First-principles data

According to HSE06, tetragonal Al4CuMo in P4/mmm has a DOS within ~0.2 eV of E_F of 0.382 states/eV per atom.
At the r²SCAN+SOC level, the (110) face of monoclinic Mg2Pd4Sn3 in C2/m (7.8 Å thin film) shows a DOS within ~0.2 eV of E_F of 0.395 states/eV per atom.
According to PBEsol, the (101) face of tetragonal CuY3Zn2 in P4/mmm (13.2 Å thin film) has a theoretical energy gap of 0.00 eV.
At the BEEF-vdW level, the (11-20) face of hexagonal CuNbSe2 in P6_3mc (8.8 Å thin film) (remark: doubtful: the gap is so narrow that the bands may be crossed or inverted) shows a theoretical energy gap of 0.02 eV.
At the r²SCAN+rVV10 level, trigonal Al3As2GaN2 in P3m1 shows a DOS within ~0.4 eV of E_F of 0.091 states/eV per atom.
At the r²SCAN+SOC level, the (010) face of monoclinic HfP6Y5 in C2/m (5.9 Å thin film) (remark: doubtful: it includes the strain energy of another functional's geometry) shows a surface energy σ of 1.64 J m-2.
At the r²SCAN+D3(BJ)-ATM level, a cadmium-for-calcium substitution (Cd_Ca) in monoclinic BaCaLa2Rh in P2/m (1/6 substitution) shows a DOS within ~0.4 eV of E_F of 0.931 states/eV per atom.
According to rMS-RPBEl, a sulfur-for-oxygen substitution (S_O) (site 1 of 3) in thortveitite-type As2Ca2O7 (1/21 substitution) (remark: doubtful: it includes the strain energy of another functional's geometry) has a substitutional energy of 3.14 eV.
According to LDA, rhombohedral Cs3H3K2NaP3 in R3 (remark: doubtful: it includes the strain energy of another functional's geometry) has a mixing enthalpy with respect to P3m1 CsNaPH and P3m1 CsKPH of -0.359 meV atom⁻¹.
According to r²SCAN+rVV10, the (001) face of orthorhombic GeLa3S2 in Immm (12.5 Å thin film) has a work function Φ of 2.12 eV.
According to LDA, the (010) surface of FeAsTe in P21/c (9.1 Å film) has a work function Φ of 5.04 eV.
At the r²SCAN level, a germanium-for-antimony substitution (Ge_Sb) in orthorhombic F5Rb2Sb in Cmcm (1/4 substitution) shows a substitutional energy of 0.82 eV.
According to HSE06, a neutral silicon vacancy (V_Si) (site 2 of 2) in triclinic GePd4Pt2Si2 in P1 (27 atoms per supercell, pure elements as reference) (remark: doubtful: it includes the strain energy of another functional's geometry) has a defect formation energy of 3.24 eV.
According to MACE-MPA-0 (machine-learned potential), the (311) face of antifluorite Li2O (5.5 Å thin film) has a surface energy σ of 1.29 J m-2.
At the WC level, the (001) surface of Hf4TaN4 in I4/m (9.1 Å film) shows a theoretical energy gap of 0.00 eV.
At the r²SCAN level, monoclinic OSe3Si2 in C2/m shows an electron effective mass m* of 0.84 m0.
According to vdW-DF-cx, a neutral oxygen vacancy (V_O) in tetragonal CdGa2O4 in P-42m (28 atoms per supercell, pure elements as reference) (remark: doubtful: it includes the strain energy of another functional's geometry) has a defect formation energy of 3.70 eV.
At the OFR2 level, a neutral calcium vacancy (V_Ca) in hexagonal Al3Ca3Ge2Zn in P-62m (27 atoms per supercell, pure elements as reference) (remark: doubtful: it includes the strain energy of another functional's geometry) shows a defect formation energy of 2.47 eV.
According to rVV10, monoclinic As2Ga7InP6 in Cm (remark: doubtful: it includes the strain energy of another functional's geometry) has an E_f of -0.34 eV atom⁻¹.
According to LDA, monoclinic As2S2Sb4Se in C2/m has a DOS within ~0.4 eV of E_F of 0.209 states/eV per atom.
According to r²SCAN, a neutral titanium vacancy (V_Ti) in cubic AlNiPdTi in F-43m (supercell size: 32 atoms) has an avg. 1NN radial relaxation around the defect (+ outward, − inward) of -0.302 Å and a displacement d_max of the most displaced host atom of 0.799 Å.
At the HSE06 level, tetragonal CSnTi3 in P4/mbm (remark: doubtful: it includes the strain energy of another functional's geometry) shows an E_f of -0.66 eV atom⁻¹.
At the rev-vdW-DF2 level, a neutral titanium vacancy (V_Ti) (next to 2 Ag, 7 Cu and 3 Ti) in orthorhombic AgCu4Ti3 in Pmm2 (32 atoms per supercell, pure elements as reference) (remark: doubtful: it includes the strain energy of another functional's geometry) shows a defect formation energy of 1.56 eV.
According to HISS, In substituting for Si (site 1 of 2) in LaYSiO5 in Pc (1 in 4) has a theoretical HOMO-LUMO gap of 3.133 eV, a net spin magnetization integrated over the cell of 1 Bohr magnetons and a maximum local spin moment of 0.683 Bohr magnetons.
At the PET-OMat-S (machine-learned potential) level, Mg5Pb3S4Se2Te2 in I4mm shows a highest Γ-point phonon frequency of the simulation cell of 269.7 cm^-1.
At the r²SCAN level, B substituting for N in Zr2ZnN in P63/mmc (12.5% B) shows a unit-cell edge length a of 3.290 Å, a c lattice constant of 14.10 Å, an average bond length at the dopant site (6 nearest neighbors) of 2.320 Å and a ΔV/V (per-atom volumes) of 1.371 %.
According to PBEsol, Ni4CuSe8 in F-43m has a compression modulus of 65 GPa.
According to PET-OMat-S (machine-learned potential), cubic Ag3CuHf4Mg4Zn4 in P-43m has a transverse sound velocity v_t of the polycrystalline aggregate of 2.222 km s⁻¹ and a Debye temperature from elastic constants of 282.6 K.
According to r²SCAN, tetragonal PtSr2Zn7 in P-4m2 has a unit-cell edge length a of 4.291 Å and a c lattice constant of 10.76 Å.
At the PBEsol level, tetragonal Mo4Si3W in I4/mcm shows an elastic stiffness c33 of 438.7 GPa, an elastic stiffness c44 of 110.5 GPa, a ν_VRH of 0.285, a longitudinal acoustic velocity (polycrystalline average) of 6.752 km s⁻¹, a transverse sound velocity v_t of the polycrystalline aggregate of 3.703 km s⁻¹ and a Debye temperature from elastic constants of 508.6 K.
According to r²SCAN+rVV10, a neutral platinum vacancy (Vac_Pt) (site 1 of 3) in triclinic Pt3Se5Te5V2 in P1 (30 atoms per supercell, pure elements as reference) (remark: doubtful: it includes the strain energy of another functional's geometry) has a defect formation energy of 1.95 eV.
At the PBEsol level, rhombohedral GaS3Se4Y8 in R-3m shows a DOS within ~0.4 eV of E_F of 0.367 states/eV per atom.